DFT results

With LC-ωPBE-D3(BJ)/SMD//B3LYP-D4, we obtain for the aqueous cleavage of the In-O bond of In(OH)2(H2O)-OSi(OH)3 (a cluster model of a silicate of In) by acid hydrolysis with H3O⁺ (3 further explicit waters, etchant at 1 mol/L, hydrolysis) (remark: this method missed its lab check; includes the metal's uptake of water; the metal may hold too few waters; forms with a further bridge, which can be much lower, were left out) a ΔG(separated reactants → product complex) at 25 °C of -37.3 kJ/mol.
Calculations on Al diffusion along the coincidence interface of Rh(111) with Ti-terminated TiN(111) (matched at 16:13 surface cells, rotated by 13.9°, TiN strained by -0.4% and -0.4%) with RPBE (remark: the same calculation in r2SCAN missed its lab check; an idealized interface; metastable, as the host can rebuild around the defect) yield an energy barrier for migration along [-101] of the pair formed by Al on a Rh site and a Rh vacancy of 1.63 eV and an energy barrier for migration along [1-21] of the pair formed by Al on a Rh site and a Rh vacancy of 1.63 eV.
Calculations on Al–H bond cleavage in adsorbed AlH on Pt(111), leaving Al* and H* with optB88-vdW//rev-vdW-DF2 (remark: the same calculation in rev-vdW-DF2 missed its lab check; no saddle, as the path falls straight to the products) yield an E<sub>a</sub> along the proposed path (from the adsorbed reactant) of 0.30 eV.
With HSE, we obtain for the H-Ti pair (H<sub>i</sub>–Ti<sub>Al</sub>) in aluminum nitride (net spin 0 μB at charge +2 and 1 μB at charge +1, in a metastable form at charge +2) (remark: one charge is never the lowest (negative U); the pair isn't bound at some charges; such barriers missed their lab check, and real ones can be far lower) an E<sub>b</sub> (Marcus), electron capture, q = +2 of 1.28 eV, a classical hole-capture energy barrier from the crossing of the configuration-coordinate curves, initial charge +1 of 0.83 eV and a hole capture barrier from Marcus theory (initial charge state +1) of 0.72 eV.
With HSE, we obtain for the C-Au pair (C<sub>i</sub>–Au<sub>Si</sub>) in silicon (net spin 1 μB at charge 0 and 0 μB at charge -1) (remark: the spin is unsure; the same atoms are lower as another defect; may be a broken-symmetry spin state; such barriers missed their lab check, and real ones can be far lower) an E<sub>b</sub> (Marcus), electron capture, q = 0 of 0.57 eV.
Calculations on C on O's site next to Si on Hf's site in HfO2 (space group Pca21) (charge +4, at a 4-fold site of O, C1 symmetry, local vibrational mode: the 4th highest of 5) with r²SCAN (remark: its lab check passed, but had no case like this) yield a harmonic isotope shift ν(¹³C) − ν(¹²C) for substitution of the defect C atom of -2.6 cm-1 and a Δω<sub>harm</sub> (²⁸Si→³⁰Si at defect Si) of -6.8 cm-1.
Calculations on one Ga atom on substrate-free monolayer 1H-MoTe<sub>2</sub> with one vacant Mo site with rev-vdW-DF2 on r²SCAN+rVV10 geometries (remark: not checked against measurements; a trap on the path costs more to leave; the highest hop lies on one face, not in the crossing; assumes that the spin changes freely; leaving the opening costs more) yield a barrier to cross the sheet from its landing position of 0.28 eV.
With harmonic transition-state theory on RPBE//rev-vdW-DF2, we obtain for the reaction Ti(N(CH3)2)2Cl2* → Ti(N(CH3)2)2Cl* + Cl* on Al-terminated Al3Ti(110) precovered with 5.0 C2H5 per nm² (1.4 nm² cell) (remark: only an estimate, as no saddle converged; may be too fast, as any rise to the separated fragments isn't counted) a log10 γ (reaction probability per gas-phase collision with the surface, no blocking by the layer, 300 °C) of -28.8.
Calculations on dissolved Co in ZrC (space group Fm-3m) (rich limits set by the pure elements or spontaneous vacancies, ignoring other compounds) with PBEsol on r²SCAN geometries (remark: the same calculation in r2SCAN missed its lab check) yield a Zr-rich equilibrium activation enthalpy of diffusion via V_C, with its most stable site as the zero of energy of 1.53 eV and an equilibrium activation energy for diffusion by the C vacancy mechanism, relative to its most stable site (C-rich limit) of 3.14 eV.
With r²SCAN with HSE06 band edges, we obtain for Li on In's site in InAl3P4 (space group P-43m) (an ordered alloy, in the growth that favours it most, with chemical potentials relative to the elements of -1.19 eV for Li and -0.64 eV for In) (remark: not checked against measurements) an E<sub>form</sub> at the VBM (q = +3) of 3.65 eV, an E<sub>form</sub> at the VBM (q = -2) of 4.23 eV and an E<sub>form</sub> (E<sub>F</sub> at midgap) of 1.83 eV.
With r²SCAN on r²SCAN+rVV10 geometries, we obtain for a C atom (in CH3In; bonded to 3 H and In) of reacted InMe3 (split into CH3ClIn (with Cl from the slab, on Si) and C2H6 (with no bond to the surface)) on Cl-terminated Si<sub>0.5</sub>Ge<sub>0.5</sub>(100)-(2×1) (one Cl per dimer atom) (coverage 0.82 per nm²) (remark: one random arrangement of the alloy; other products may be lower) a Bader charge on C in the ground state of -0.43 e, a Bader charge of C with the core hole (hole charge included) of -1.19 e and a Bader electron gain ΔN of the adsorbate in response to core ionization (overestimates the transferred charge) of 0.42.
Calculations on the gas-phase ligand exchange Ti(CH3)2Cp2 + SiH2Cl2 → Ti(CH3)Cp2Cl + SiH2ClCH3 with transition-state theory with Eckart tunneling on r²SCAN-D4//ωB97X-D3(BJ) (remark: not checked against measurements; part of the path wasn't followed, so the barrier may be higher) yield a log10 k<sub>HPL</sub> at 100 °C (k in cm³/molecule/s) of -22.9, a log10 k<sub>HPL</sub> at 200 °C (k in cm³/molecule/s) of -21.4, a log10 k<sub>HPL</sub> at 300 °C (k in cm³/molecule/s) of -20.4 and a log10 k<sub>HPL</sub> at 400 °C (k in cm³/molecule/s) of -19.6.